Calculations on In2Ga4O9 (P-3c1) with r2SCAN+rVV10 yield a cell volume per atom of 10.6 Å^3/atom.
With HSE06, with r2SCAN's spin-orbit correction, we obtain for triclinic NbTe4Br (#2) (wavelength: 355, thickness: 2000, diameter: 50, bias: 3, gap: HSE06, bands: semilocal) a computed bandgap of the photodiode absorber of 0.78 eV.
Calculations on a tetragonal GaVO4(112) slab (#82) with r2SCAN meta-GGA yield a γ_surf of 0.71 J/m2.
With r2SCAN meta-GGA, we obtain for orthorhombic ordered ZrGe1.5Si0.5 (#51) a ρ(300 K) for 8 nm × 8 nm wire (r2SCAN, SOC-corrected where applicable) of 37.5 uOhm cm, a τ_Drude (300 K, r2SCAN, SOC-corrected where applicable) of 16.5 fs, a Ziman resistivity ρe-ph at T = 77 K (r²SCAN plus SOC correction, if any) of 2.52 uOhm cm, a plasma frequency (r2SCAN, with any SOC correction) of 3.68 eV, a relative increase in electron-phonon resistivity with temperature at room temperature in r²SCAN (spin-orbit correction included, if any) of 0.381 % per K and a resistivity anisotropy ρ_max/ρ_min of 3.78.
Calculations on monoclinic Zn2Al2S5 (#4) with time-dependent r2SCAN yield a main EELS peak energy (TDDFT) of 18.4 eV.
Calculations on cubic LiAlSi (#216) with perturbation theory (r2SCAN) yield an optical dielectric constant (AMSET input) of 13.3.
Calculations on orthorhombic CuMnVO4 (#63) with Boltzmann equation in r2SCAN+U yield a mean relative phonon linewidth at room temperature (BTE, r2SCAN+U) of 14.44 %.
With r2SCAN meta-GGA, we obtain for an orthorhombic TaAl2(210) slab (#62) a γ_surf of 1.75 J/m2.